{"compound": "non-crystalline InGaZnO4", "system": "O atom (bonded to 2 Ga and 1 Zn; 3.15 Å from the defect) at interstitial H (charge -1; as H on metal; nearest metals Ga at 1.6 Å, Zn at 1.8 Å, Zn at 2.9 Å, Zn at 3.2 Å and Zn at 3.3 Å)", "method": "LAK on r2SCAN geometries", "remark": "such values missed their lab check; a learned potential made the glass; the structure isn't a minimum in HSE06; usually not the lowest form at this charge", "¹⁷O NMR quadrupolar coupling parameter C_Q [MHz]": 4.68}